DFT results

ZnInAsTe(11-20) surface (space group #160), d_slab = 8.6 Å / PET-OMat-S (machine-learned potential) / surface energy σ 0.35 J/m2
ordered NbCu2Al0.5Ga0.5 (space group #123) / HSE06 (remark: doubtful: it includes the strain energy of another functional's geometry) / alloy formation enthalpy from the P4/mmm parent compounds NbCu2Al and NbCu2Ga -1.924 meV/atom
ordered Mg0.5Cd0.5Zn2Rh4Ge (space group #139) / PBEsol / V/N 13.7 A^3/atom
MgHgSe2 (space group Pmn21), Cl substituting for Se (next to 1 Hg and 3 Mg), 1 in 16 / PET-MAD-S 1.6 (machine-learned potential) / substitution energy E_sub -0.61 eV
TaNb2Ge2(100) surface (space group #127), d_slab = 10.2 Å / WC / work function 4.08 eV
Ba2Ga3Si (space group #69) / SCAN+rVV10 / density of electronic states g(E) within roughly 0.4 eV on either side of the Fermi level 0.448 states/eV per atom
Y6MoO12 (space group #148), lanthanum substitutional on yttrium, 1 in every 12 substituted / WC (remark: doubtful: it includes the strain energy of another functional's geometry) / substitution energy E_sub 0.70 eV
B2NP (space group #115), neutral boron on the phosphorus site, 64-atom supercell / r²SCAN (remark: doubtful) / theoretical largest E_g near the Fermi energy 0.481 eV